Computed values

## Cu1 S2 Zn1 (I-42d)
DFT-r2SCAN results
theoretical density: 4.36 g cm⁻³
formation energy with respect to competing phases: 66 meV/atom
E<sub>coh</sub>: 3.39 eV/atom
N(E<sub>F</sub>): 0.74 per eV per atom

## Cu3 Rb1 Se2 (P-3m1)
DFT-r2SCAN results
electronic dielectric permittivity ε<sub>el</sub> (r2SCAN meta-GGA): 5.31

## (001) Hg2 Ta6 W5 surface (I4/mmm)
DFT-r2SCAN results
surface energy: 0.58 J m⁻²

## Hg10GeTcSe4S8 (P1)
r²SCAN+rVV10 results
formation energy from the elements: -0.11 eV/atom

## (111) ordered W<sub>0.5</sub>Mo<sub>0.5</sub> surface (Cmmm)
DFT-r2SCAN results
workfunction: 4.71 eV

## As1 Ga1 Pt5 (P4/mmm)
DFT-r2SCAN results
net spin moment: 0.00 μB per atom

## Bi1 Li1 O1 Te1 (P4/nmm)
DFT-HSE06 results
computed minimum direct energy gap: 1.38 eV
computed band gap including spin-orbit coupling: 0.78 eV
theoretical density: 7.44 g cm⁻³
formation energy with respect to competing phases: 190 meV/atom

## Ga1 Ni1 Sn1 (R-3m)
DFT-r2SCAN results
computed electronic band gap: 0.00 eV

## In2 Mo3 O12 (R-3c)
r²SCAN+rVV10 results
formation energy from the elements: -2.03 eV/atom

## Ag2 Ra1 S4 Sn1 (I222)
DFT-r2SCAN results
formation energy from the elements: -0.91 eV/atom

## Ag1 Au1 Se4 (P2<sub>1</sub>/m), neutral selenium vacancy (V<sub>Se</sub>), selenium chemical potential at its upper limit
r²SCAN+rVV10 results
defect formation enthalpy ΔH<sub>f</sub>: 1.40 eV

## MoF3 (Pm-3m)
r²SCAN+U+rVV10 results
formation energy from the elements: -2.74 eV/atom